First-principles data

reaction Pt(CH3)2(CO)2* → Pt(CH2)(CH3)(CO)2* + H* on Si-terminated PtSi(011) (axes b < a < c) precovered with 3.8 N(CH3)2 per nm², supercell area of 1.58 nm² by RPBE//rev-vdW-DF2 → E_a,app (from the gas-phase reactant) 2.62 eV, ΔE_TS relative to the clean surface (gas-phase reference for both) 2.00 eV
SiO2/GaN(1-100), N atom (bonded to 3 Ga at 1.85 Å; 0.0 Å from the defect's centre; 0.8 Å into the GaN from the interface) at an N dangling bond (backed by three Ga) (charge -1; 0.8 Å into the GaN from the interface) in a stack by PBEsol ΔSCF on HSE06 geometries (remark: atoms' shifts narrowly missed their lab check; one small model of the interface) → N 1s BE shift (reference: mean line position inside defect-free GaN) -1.72 eV, initial-state (IS) core-level shift ΔE_IS of N 1s, with the mean binding energy inside the defect-free GaN taken as zero -1.89 eV, final-state contribution to the N 1s binding-energy shift relative to the mean line inside defect-free GaN 0.17 eV
amorphous In-Ga-Zn oxide (In:Ga:Zn = 2:3:1), O atom (bonded to 2 In, 1 Ga and 1 Zn at 1.92 to 2.36 Å), defect-free, quenched sample 6 by r2SCAN with semicore states (remark: such values missed their lab check; a learned potential made the glass; the sign means little, as η is near 1) → ¹⁷O quadrupole coupling C_Q (eQV_zz/h) 1.32 MHz
wurtzite GaN (P63mc), As on N's site next to Li on Ga's site, charge -1, spin 1/2, about C3v symmetry, nucleus: Ga with 4 N at 1.90 to 1.97 Å and 1 Li at 2.64 Å, 4.64 Å from the atom with the most spin, mean of 3 alike by DFT-HSE06 (remark: the isotropic part lacks core polarization) → ⁶⁹Ga isotropic hyperfine coupling 0.35 MHz, ⁶⁹Ga anisotropic hyperfine parameter b (A∥ = a + 2b) 3.10 MHz
SiCl2F2 adsorbed on Si-terminated ZrSi2(021) (axes c < a < b) by optB88-vdW//rev-vdW-DF2 (remark: the same calculation in rev-vdW-DF2 missed its lab check on binding energies) → harmonic-oscillator adsorption free energy at 10 Pa, 200 °C 0.81 eV, harmonic-oscillator adsorption free energy at 10 Pa, 300 °C 1.04 eV, harmonic-oscillator adsorption free energy at 10 Pa, 400 °C 1.28 eV
clean Mo(110) surface, band of the antisymmetric C-H stretch of CH3 bonded to three Mo (the higher in wavenumber of 2 such; one mode per cell) at the reacting site after the step NMe2* → NMe* + CH3* (earlier: NMe2 is adsorbed alone), 1.1 nm² surface cell by DFT-PBEsol (remark: not checked against measurements; the product may have lower forms) → IR intensity per cell with the field normal to the surface 0.4 km/mol
cyclo[CCH2CH2CHCHCH2CH2CH]* → cyclo[CCH2CHCHCHCH2CH2CH]* + H* on Al/Cu-terminated θ-CuAl2(101) by harmonic transition-state theory on RPBE//rev-vdW-DF2 → log10 of the forward rate constant in s⁻¹ at 200 °C -0.9, log10 of the forward rate constant in s⁻¹ at 300 °C 1.3, log10 of the forward rate constant in s⁻¹ at 400 °C 2.9, log₁₀(k_−1/s⁻¹), reverse step, per site with θ = 1 for each reacting adsorbate, T = 300 °C 5.6
rutile tin(IV) oxide (P42/mnm), O-site C (C_{O}), total spin moment of 1 μB in the +3 charge state and 0 μB in the +2 charge state by DD-r2SCAN (remark: it has rearranged away from the named sites; the same atoms are lower as another defect; the carrier changes its orbital on the way; one vibration describes it poorly; from an extrapolated curve; such barriers missed their lab check, and real ones can be far lower) → classical electron-capture energy barrier from the crossing of the configuration-coordinate curves, initial charge +3 0.14 eV, Marcus activation energy for electron capture by the defect in charge state +3 0.05 eV, Marcus barrier height for hole trapping at the defect with charge +2 0.02 eV
O vacancy with added Cl near the interface of SiO2 on Si0.75Ge0.25(001) strained to Si, 0.3 Å from interface 1 on the Si0.75Ge0.25 side by HISS (remark: one site in one model; the same calculation in HSE06 missed its lab check) → (+1/-1) charge transition level above the VBM of Si0.75Ge0.25 1.14 eV
amorphous In-Ga-O with In:Ga = 1:2, O atom (bonded to 1 In and 2 Ga at 1.83 to 2.12 Å) (the lower in coupling of 2 such), defect-free quenched configuration #3 by LAK on r2SCAN geometries (remark: such values missed their lab check; a learned potential made the glass) → ¹⁷O quadrupole coupling C_Q (eQV_zz/h) 4.09 MHz
amorphous Ga-Zn-O with Ga:Zn = 5:1, O atom (bonded to 3 Ga; 3.62 Å from the defect) at an O vacancy (charge 0; the missing O was bonded to 2 Ga and 1 Zn; nearest metals Ga at 1.3 Å, Zn at 1.8 Å, Ga at 2.4 Å, Ga at 2.9 Å and Zn at 3.5 Å) by HSE06 on r2SCAN geometries (remark: such values missed their lab check; a learned potential made the glass) → ¹⁷O quadrupole coupling C_Q (eQV_zz/h) 4.73 MHz
amorphous In-Zn-O with In:Zn = 1:1, O atom (bonded to 1 In and 3 Zn; 3.69 Å from the defect) at interstitial H (charge -1; as a hydroxyl; nearest metals In at 2.6 Å, Zn at 2.6 Å, In at 2.6 Å, In at 2.9 Å and Zn at 2.9 Å) by LAK on r2SCAN geometries (remark: such values missed their lab check; a learned potential made the glass; metals trap two of the electrons, and in HSE06 such forms are almost never as stable as charge +1; includes a lasting rearrangement of the glass) → ¹⁷O quadrupole coupling C_Q (eQV_zz/h) 3.64 MHz
first transition state in the aqueous cleavage of the Si-O bond of Si(OSiH3)2(OH)-OH (a cluster model of SiO2) by HF with HCl, 3 further explicit waters, etchant at 1 mol/L, its parts already together, associative path; at this point: Si-F forms and 3 H transfers by B3LYP-D4/C-PCM → Si(central)–O(leaving) bond length 1.770 Å, magnitude of the unstable-mode frequency 250 1/cm, r(Si–F, forming) 2.293 Å, ∠(incoming group···central atom–leaving group) 174 deg
supported Bi_2 cluster on bare TaC(100), lowest-energy structure found, unreacted with the surface by RPBE (remark: the same calculation in r2SCAN+rVV10 missed its lab check) → per-atom dissociation energy of the supported cluster into isolated adatoms -0.15 eV, energy required to detach a single atom from the cluster onto the bare surface as an isolated adatom -0.29 eV, average binding energy per atom of the supported cluster, free-atom reference (positive = bound) 2.12 eV
wurtzite ZnO (P63mc), Na on Zn's site next to S on O's site, charge +3, C1 but nearly Cs symmetry, local vibrational mode: the 2nd highest of 6 found about its light atoms, an asymmetric O-S-O stretch by DFT-r2SCAN (remark: its lab check passed, but had no case like this; further local modes may be missing) → harmonic frequency shift Δω for ³⁴S relative to ³²S at the defect's sulfur site -7.7 1/cm
SiHCl3* → SiHCl2* + Cl* on tetragonal MoSi2(112), Si-terminated, 2.4 (CH3)3CN nm⁻² precoverage, supercell area of 1.65 nm² by r2SCAN+rVV10//rev-vdW-DF2 (remark: the same calculation in rev-vdW-DF2 missed its lab check on clean surfaces' barriers; the layer rearranges into a higher form than its reference, and a lower one may exist; the barrier may be too low, as DFT didn't follow the whole path) → activation barrier for the back reaction starting from separately adsorbed products 2.50 eV
first Si-N cleavage intermediate (silicon nitride cluster model Si(NH2)3-NH2, etching species HF2⁻, aqueous), no further explicit waters, etchant at 1 mol/L, associative path; at this point: adduct by ωB97M-V/SMD//B3LYP-D4 → bond order (Wiberg) of the Si–N linkage to the departing fragment 0.76, IAO atomic charge at the Si centre 1.76 e, leaving N atom charge (IAO) -1.06 e, Si-F WBO (newly formed bond) 0.46
interstitial O at the coincidence interface of Si-terminated NiSi2(111) with O-terminated α-quartz SiO2(0001), area per solute 0.88 nm², supercell with 7:4 surface cells, rotation angle 19.1°, in-plane strains in SiO2 of 2.4% and 2.4% by DFT-r2SCAN (remark: not checked against measurements; an idealized interface, with no sites tried inside the SiO2; the partner has distorted; may depend strongly on the coverage) → segregation energy at the most stable site, relative to an interstitial site in bulk NiSi2 (negative = favourable) -3.68 eV
amorphous oxide with a metal composition of In:Ga:Zn = 2:1:2, Zn atom (bonded to 4 O at 1.92 to 2.06 Å), defect-free quenched configuration #5 by LAK on r2SCAN geometries (remark: such values missed their lab check; a learned potential made the glass) → ⁶⁷Zn C_Q -20.4 MHz
reaction of H2O2 with GeH(OH)(SiH3)2 in water to give H2O and GeH(OOH)(SiH3)2, undissociated species, c = 1 mol/L, pure H2O as implicit solvent only by ωB97M-V/SMD//B3LYP-D4 (remark: checked against only a few measurements) → ΔG_rxn at 25 °C 4.1 kJ mol⁻¹, electronic reaction energy -6.9 kJ mol⁻¹
Al4Sb3As (P-43m), interstitial W, an ordered alloy by DD-RSH-CAM (remark: a lower state may be missing; this method missed its lab check) → most positive thermodynamically stable charge state 2 e, q_min (lowest stable charge state) 0.00 e
amorphous oxide with a metal composition of In:Ga:Zn = 2:1:3, O atom (bonded to 2 In and 1 Ga; 3.62 Å from the defect) at interstitial H (charge +1; as a hydroxyl; nearest metals Ga at 2.5 Å, In at 2.5 Å, Ga at 2.8 Å, Zn at 2.9 Å and In at 2.9 Å) by DFT-r2SCAN (remark: not checked against measurements; a learned potential made the glass; without the cell's charged background, about 0.2 eV higher per unit of positive charge; with the core hole its sign may differ) → initial-state contribution to the O 1s binding energy shift from the average over O atoms in the defect-free film 0.14 eV, initial-state contribution to the O 1s binding energy shift, referenced to the same atom with no defect present 0.04 eV
reactant complex (RC) for the ligand-exchange reaction InH2F + BH3 → InH3 + BH2F in the gas phase, S = 0 by ωB97M-V//ωB97X-D3(BJ) (remark: not checked against measurements) → enthalpy change from the free reactants at 298 K -108.2 kJ mol⁻¹
ferroelectric orthorhombic hafnium(IV) oxide, Hf-site Sr next to Hf-site Sr (Sr_{Hf}–Sr_{Hf}), ground-state configuration in each charge state by DD-r2SCAN (remark: not checked against measurements) → relaxation volume ΔV_rel of the -2 charge state, Fermi energy at the valence band edge 29.3 Å³, Ω_rel for q = -2 with E_F at the conduction-band minimum 25.7 Å³, gradient of formation energy against tensile biaxial strain, (001) plane, charge -2, p-type limit (E_F at VBM) -525 meV/%, formation energy strain slope, uniaxial tension ∥ [100], q = -2, E_F − E_VBM = 0 -75 meV/%
amorphous Al2O3/amorphous InGa3Zn2O8 heterostructure, In atom (bonded to 7 O at 2.19 to 2.47 Å; bonded to the added O; 5.4 Å into the amorphous InGa3Zn2O8 from the other interface) at interstitial O (charge -2; 6.5 Å into the amorphous InGa3Zn2O8 from the interface) in a stack by r2SCAN ΔSCF on HSE06 geometries (remark: atoms' shifts narrowly missed their lab check; one small model of the interface; includes a wider rearrangement of the stack; atoms move off their sites) → In 3d core-electron binding energy shift (ΔCEBE), zeroed at the interior average of the amorphous InGa3Zn2O8 film without the defect -0.29 eV
α-cristobalite SiO2(101) at a coverage of 4.9 NH2 nm⁻², band of the N-H stretch of weakly hydrogen-bonded NH2 bonded to Hf and Si (one mode per cell) at the reacting site after the step N-H* + HfCl4 → N-HfCl3* + HCl, 1.6 nm² surface cell by rev-vdW-DF2 (remark: such values missed their lab check in r2SCAN+rVV10; one of several forms of this termination; the product may have lower forms) → harm. freq. 3267 1/cm
bare C54-TiSi2(001), surface Ti atom (bonded to 8 Si, and to Cl of the adsorbate; 0.1 Å above the adsorbate-free surface's top heavy atom; one of 3 alike) beside reacted WCl6 (split into Cl3W (on Si and Ti) and 3 × Cl (on Ti)), coverage 0.64 per nm² by RPBE ΔSCF on r2SCAN+rVV10 geometries (remark: its lab check passed, but had no case like this; the thin slab distorts; the surface is metastable, as it has a lower form; other products may be lower) → Ti 2p3/2 BE shift from the substrate signal 0.82 eV
amorphous oxide with a metal composition of In:Ga:Zn = 3:1:1, In atom (bonded to 5 O; 3.93 Å from the defect) at an O vacancy (charge 0; the missing O was bonded to 1 In and 2 Ga; nearest metals In at 1.4 Å, Ga at 1.8 Å, Ga at 2.3 Å, In at 3.5 Å and In at 3.5 Å) by DFT-r2SCAN (remark: not checked against measurements; a learned potential made the glass; it may ionize in a larger cell; with the core hole its sign may differ) → initial-state contribution to the In 1s binding energy shift from the average over In atoms in the defect-free film -0.43 eV, initial-state contribution to the In 1s binding energy shift, referenced to the same atom with no defect present -0.05 eV
MgZn7Se8 (F-43m), Pd on Mg's site, an ordered alloy by DD-RSH-CAM → luminescence band width at room temperature for capture of a hole by the defect with charge -1 0.29 eV
hydroxylated α-Al2O3(0001) slab bearing 15.3 bridging OH per square nanometer of surface, band of the antisymmetric Al-C stretch of CH3 bonded to Al (the lower in wavenumber of 2 such; 2 modes per cell) at the reacting site after the step O-SiMe3* + Al2Me6 → O-Al2Me5* + SiMe4 (earlier: SiMe3(NMe2) binds at O-H and loses NMe2 as HNMe2), 1.4 nm² surface cell by r2SCAN+rVV10 (remark: such values missed their lab check in r2SCAN+rVV10; the product may have lower forms; less sure, as it couples to atoms that were held) → intensity-weighted average harmonic wavenumber 592 1/cm
bare anatase TiO2(101), reaction Ti* + 2 BBr3(g) → [2 B in Ti's place, with 2 Br adsorbed]* + TiBr4(g) at a top Ti atom (originally bonded to 5 O), 1.55 nm² supercell by r2SCAN+rVV10 (remark: not checked against measurements) → conversion-step reaction energy (negative = exothermic) -3.23 eV
F-covered Ag(111) at a coverage of 3.5 F atoms/nm², starting from the clean surface, reaction HF(g) → F(surface) + 1/2 H2(g), 0.86 nm² supercell by RPBE//r2SCAN+rVV10 (remark: r2SCAN+rVV10 missed its lab check) → ΔE_r averaged over coverage from 0 to this value 0.48 eV